Computed values

1. V_O at the 180° (010) domain wall in orthorhombic Pca2_1 Hf₀.₅Zr₀.₅O₂, cations ordered in alternating (001) layers, wall conserving the tetragonal pattern and polar-layer registry, q = 0 defect on a 3-coordinate O site, (0.25, 0.75, 0.25) in the paraelectric parent cell, one per 53 Å² of wall, switching path with O inside its cation tetrahedron throughout: r2SCAN+rVV10 (remark: not checked against measurements) easier-direction activation barrier for a domain-wall step across the defect 0.027 eV, domain-wall step barrier through the defect, harder direction 0.055 eV, largest overall uphill energy for the domain wall to get past the defect, easier of the two directions 0.215 eV, overall migration barrier of the domain wall past the defect in the harder direction 0.243 eV, pristine-wall migration barrier for the same area of wall 0.141 eV
2. Mg in place of Zn at the 180° domain wall on (11-20) in wurtzite ZnO, the armchair inversion boundary, charge 0, one defect per 116 Å² of wall, wall moving held flat: HSE06 on r2SCAN+rVV10 geometries (remark: not checked against measurements) easier-direction activation barrier for a domain-wall step across the defect 0.974 eV, domain-wall step barrier through the defect, harder direction 0.975 eV, largest overall uphill energy for the domain wall to get past the defect, easier of the two directions 0.978 eV, overall migration barrier of the domain wall past the defect in the harder direction 0.978 eV, pristine-wall migration barrier for the same area of wall 0.965 eV
3. potassium substituting for barium at the 180-degree domain wall on (100) in tetragonal BaTiO₃, epitaxially strained to SrTiO₃ (a and b fixed), charge state q = -1, defect at fractional coordinates (0, 0, 0) of the non-polar parent cell, one defect per 65 Å² of wall, planar wall motion: r2SCAN+rVV10 (remark: not checked against measurements; uncorrected for its images' field, which can attract the wall) easier-direction activation barrier for a domain-wall step across the defect 0.343 eV, domain-wall step barrier through the defect, harder direction 0.345 eV, largest overall uphill energy for the domain wall to get past the defect, easier of the two directions 0.345 eV, overall migration barrier of the domain wall past the defect in the harder direction 0.345 eV
4. Mg_Al at the 180° domain wall parallel to (21-30) in hexagonal wurtzite AlN, IDB* with kinks every 2½ cells, wall stepping by motion of these kinks, +4% biaxial strain perpendicular to the polar axis, charge state -1, one defect per 83 Å² of wall area: HSE06 on r2SCAN+rVV10 geometries (remark: not checked against measurements; uncorrected for its images' field, which can attract the wall) easier-direction activation barrier for a domain-wall step across the defect 0.537 eV, domain-wall step barrier through the defect, harder direction 0.542 eV, largest overall uphill energy for the domain wall to get past the defect, easier of the two directions 0.778 eV, overall migration barrier of the domain wall past the defect in the harder direction 0.833 eV
5. nitrogen vacancy point defect sitting on the 180° wall between polar domains, wall plane (21-30), in AlN with the wurtzite (B4) structure, IDB* with kinks every 2½ cells, wall stepping by motion of these kinks, +4% biaxial strain perpendicular to the polar axis, charge state +1, one defect per 83 Å² of wall area: r2SCAN+rVV10 (remark: not checked against measurements; uncorrected for its images' field, which can attract the wall) easier-direction activation barrier for a domain-wall step across the defect 0.404 eV, domain-wall step barrier through the defect, harder direction 0.406 eV, largest overall uphill energy for the domain wall to get past the defect, easier of the two directions 0.825 eV, overall migration barrier of the domain wall past the defect in the harder direction 0.845 eV
6. F in place of O at the 180° domain wall on (100) in tetragonal PbTiO3, with a and b clamped to SrTiO3, charge +1, defect at (0.5, 0.5, 0) of the non-polar parent's cell, one defect per 65 Å² of wall, wall moving held flat: PBEsol on r2SCAN+rVV10 geometries (remark: not checked against measurements; uncorrected for its images' field, which can attract the wall) easier-direction activation barrier for a domain-wall step across the defect 0.162 eV, domain-wall step barrier through the defect, harder direction 0.163 eV, largest overall uphill energy for the domain wall to get past the defect, easier of the two directions 0.458 eV, overall migration barrier of the domain wall past the defect in the harder direction 0.458 eV
7. a proton bound to O at the 180° domain wall on (100) in tetragonal PbTiO3, with a and b clamped to SrTiO3, charge +1, defect at (0, 0.5, 0.5) of the non-polar parent's cell, one defect per 65 Å² of wall, wall moving held flat: LDA on r2SCAN+rVV10 geometries (remark: not checked against measurements; uncorrected for its images' field, which can attract the wall; may not be converged with the cell's length) easier-direction activation barrier for a domain-wall step across the defect 0.291 eV, domain-wall step barrier through the defect, harder direction 0.448 eV, largest overall uphill energy for the domain wall to get past the defect, easier of the two directions 0.532 eV, overall migration barrier of the domain wall past the defect in the harder direction 0.562 eV
8. V_Ga–O_N complex at the 180° (10-10) domain wall in wurtzite GaN, IDB* (zigzag) domain wall, total defect charge q = -2, defect at x, y, z = (0.333, 0.667, 0) and (0.333, 0.667, -0.5) in the non-polar parent phase cell, one per 99 Å² of wall area, no bowing or kinks during wall motion: PBEsol on r2SCAN+rVV10 geometries (remark: not checked against measurements; the defect partly reverses its neighbours; uncorrected for its images' field, which can attract the wall) easier-direction activation barrier for a domain-wall step across the defect 2.063 eV, domain-wall step barrier through the defect, harder direction 2.602 eV, largest overall uphill energy for the domain wall to get past the defect, easier of the two directions 3.555 eV, overall migration barrier of the domain wall past the defect in the harder direction 4.534 eV
9. a vacancy of Ba at the 180° domain wall on (100) in tetragonal BaTiO3, with a and b clamped to SrTiO3, charge -2, defect at (0, 0, 0) of the non-polar parent's cell, one defect per 65 Å² of wall, wall moving held flat: r2SCAN+rVV10 (remark: not checked against measurements; uncorrected for its images' field, which can attract the wall) easier-direction activation barrier for a domain-wall step across the defect 0.369 eV, domain-wall step barrier through the defect, harder direction 0.384 eV, largest overall uphill energy for the domain wall to get past the defect, easier of the two directions 0.383 eV, overall migration barrier of the domain wall past the defect in the harder direction 0.384 eV
10. substitutional Gd_Hf defect at the (010) 180° domain wall of Pca2_1 HfO₂, with the tetragonal pattern reversed and the polar layers in register, which is locally Pbca, charge -1, defect at (0, 0, 0) of the non-polar parent's cell, one defect per 53 Å² of wall, wall moving with oxygen staying in its cation tetrahedron: HSE06 on r2SCAN+rVV10 geometries (remark: not checked against measurements; uncorrected for its images' field, which can attract the wall) easier-direction activation barrier for a domain-wall step across the defect 1.786 eV, domain-wall step barrier through the defect, harder direction 1.824 eV, largest overall uphill energy for the domain wall to get past the defect, easier of the two directions 2.117 eV, overall migration barrier of the domain wall past the defect in the harder direction 2.165 eV
11. proton bound to O at the 180° domain wall on (100) in tetragonal BaTiO3, epitaxially strained to SrTiO₃ (a and b fixed), charge state q = +1, defect at fractional coordinates (0.5, 0, 0.5) of the non-polar parent cell, one defect per 65 Å² of wall, planar wall motion: HSE06 on r2SCAN+rVV10 geometries (remark: not checked against measurements; the path didn't fully converge; uncorrected for its images' field, which can attract the wall; may not be converged with the cell's length) easier-direction activation barrier for a domain-wall step across the defect 0.409 eV, domain-wall step barrier through the defect, harder direction 0.409 eV, largest overall uphill energy for the domain wall to get past the defect, easier of the two directions 0.424 eV, overall migration barrier of the domain wall past the defect in the harder direction 0.424 eV
12. substitutional H_O defect at the (010) 180° domain wall of Pca2_1 HfO₂, tetragonal mode preserved across the wall, polar layers in registry, charge state +1, defect at (0.25, 0.25, 0.25) in the nonpolar parent cell, 4-fold coordinated O site, one defect per 53 Å² of wall, wall motion with O remaining inside its cation tetrahedron: HSE06 on r2SCAN+rVV10 geometries (remark: not checked against measurements; uncorrected for its images' field, which can attract the wall) easier-direction activation barrier for a domain-wall step across the defect 0.055 eV, domain-wall step barrier through the defect, harder direction 0.426 eV, largest overall uphill energy for the domain wall to get past the defect, easier of the two directions 0.721 eV, overall migration barrier of the domain wall past the defect in the harder direction 0.722 eV
13. vacancy of Li at the 180° domain wall on (11-20) in R3c LiNbO3, for the Y wall, with a charge--1 defect at (0.25, 0.25, 0.25) in rhombohedral coordinates of the non-polar parent and a wall defect density of 1 per 82 Å²: LDA on r2SCAN+rVV10 geometries (remark: not checked against measurements; uncorrected for its images' field, which can attract the wall) easier-direction activation barrier for a domain-wall step across the defect 0.099 eV, domain-wall step barrier through the defect, harder direction 0.148 eV, largest overall uphill energy for the domain wall to get past the defect, easier of the two directions 0.227 eV, overall migration barrier of the domain wall past the defect in the harder direction 0.230 eV
14. substitutional Gd_Hf defect at the (110) 180° domain wall of Pca2_1 Hf₀.₅Zr₀.₅O₂, with the tetragonal pattern reversed and the polar layers in register, cations ordered in planes that alternate along c, charge -1, defect at (0.5, 0.5, 0) of the non-polar parent's cell, one defect per 74 Å² of wall, wall moving with oxygen crossing the cation plane: PBEsol on r2SCAN+rVV10 geometries (remark: not checked against measurements; depends on the cell's width; uncorrected for its images' field, which can attract the wall) easier-direction activation barrier for a domain-wall step across the defect 0.182 eV, domain-wall step barrier through the defect, harder direction 0.400 eV, largest overall uphill energy for the domain wall to get past the defect, easier of the two directions 0.406 eV, overall migration barrier of the domain wall past the defect in the harder direction 0.444 eV
15. Mg_Ga at the 180° domain wall parallel to (10-10) in hexagonal wurtzite GaN, zigzag inversion domain wall IDB*, defect charge -1, one defect in every 99 Å² of wall plane, wall held planar throughout its motion: r2SCAN on r2SCAN+rVV10 geometries (remark: not checked against measurements; uncorrected for its images' field, which can attract the wall) easier-direction activation barrier for a domain-wall step across the defect 3.366 eV, domain-wall step barrier through the defect, harder direction 3.555 eV, largest overall uphill energy for the domain wall to get past the defect, easier of the two directions 3.536 eV, overall migration barrier of the domain wall past the defect in the harder direction 3.555 eV
16. Ge_Al at the 180° domain wall parallel to (11-20) in hexagonal wurtzite AlN, armchair inversion domain boundary, supercell charge +1, wall cross-section 107 Å² per defect, wall advancing without bending: HSE06 on r2SCAN+rVV10 geometries (remark: not checked against measurements; uncorrected for its images' field, which can attract the wall) easier-direction activation barrier for a domain-wall step across the defect 2.265 eV, domain-wall step barrier through the defect, harder direction 2.265 eV, largest overall uphill energy for the domain wall to get past the defect, easier of the two directions 2.341 eV, overall migration barrier of the domain wall past the defect in the harder direction 2.342 eV